Q: What does OFR2 give for C₈H₈N₂O₂ (C2/c) (at 3 GPa) (remark: doubtful)?
A: The harmonic mean of the directional hole effective masses is 2.578 m_e.

Task: estimate the GLLB-SC result for β-tridymite SiO₂ (P6₃/mmc) (+3.6% shear strain between [1-100] and [0001]) (remark: doubtful).
Answer: harmonic mean of the directional hole effective masses 1.784 m_e

Task: estimate the r2SCAN result for beta-SnSe (-3% biaxial strain in the (001) plane) (remark: doubtful: the gap is so narrow that the bands may be inverted).
Answer: harmonic mean of the directional hole effective masses 0.093 m_e
In experiments on unstrained SnSe (orthorhombic, distorted NaCl, Pnma), the hole mass is 0.15 m_e.

Task: estimate the HSE12 result for CsKPdSi2 (P-6m2) (remark: doubtful).
Answer: harmonic mean of the directional hole effective masses 0.562 m_e